Computed values

harmonic transition-state theory on optB88-vdW//rev-vdW-DF2 gives the reaction Ru(C2H5)Cp(CO)2* → Ru(C2H5)Cp(CO)* + CO* on Ru(0001) precovered with 5.0 C2H5 per nm² (1.59 nm² surface supercell) (remark: the same calculation in rev-vdW-DF2 missed its lab check on clean surfaces' barriers; the layer rearranges into a higher form than its reference, and a lower one may exist; the search may have missed a lower arrangement of the layer; may be too fast, as any rise to the separated fragments isn't counted) a log10(k1/s⁻¹), forward step, T = 200 °C of 5.8, a log10(k1/s⁻¹), forward step, T = 300 °C of 7.1, a log10(k1/s⁻¹), forward step, T = 400 °C of 8.1 and a log10 of the reactive sticking coefficient at 300 °C, neglecting site blocking by the layer of -2.3.
harmonic transition-state theory on optB88-vdW//rev-vdW-DF2 gives the reaction Mo(C2H5)Cp2Cl* → MoCp2Cl* + C2H5* on Mo(110) (remark: the same calculation in rev-vdW-DF2 missed its lab check on barriers; a lower path, on which other bonds change too, may exist) a log10(k1/s⁻¹), forward step, T = 200 °C of 4.9, a log10(k1/s⁻¹), forward step, T = 300 °C of 6.3, a log10(k1/s⁻¹), forward step, T = 400 °C of 7.3 and a log₁₀(k_−1/s⁻¹), reverse step, per site with θ = 1 for each reacting adsorbate, T = 300 °C of 1.9.